crystal & symmetry & system & theory & remark & axial ⁹¹Zr hyperfine coupling b (A∥ = a + 2b) [MHz] \\
\hline
m-ZrO2 & - & defect pair of Si substituting for Zr and Ga substituting for Zr, charge 0, spin 1/2, about C1 symmetry, nucleus: Zr with 7 O at 2.06 to 2.22 Å, 2.22 Å from the atom with the most spin & DD-PBE0 on HSE06 geometries & a lower, rearranged state exists; the isotropic part lacks core polarization & 0.66 \\
ordered Hf0.5Zr0.5O2 & Pc & defect pair of Ti substituting for Hf and N substituting for O, polar orthorhombic phase, Hf and Zr in alternate (001) planes, charge 0, spin 1/2, on the O site with 2 Hf and 1 Zr at a mean 2.11 Å, about C1 symmetry, nucleus: Zr with 6 O at 2.02 to 2.27 Å and 1 N at 2.29 Å, 2.29 Å from the atom with the most spin & PBEsol on HSE06 geometries & hardly checked against measurements for such a metal; this charge is never the stable one; the isotropic part lacks core polarization & -0.66 \\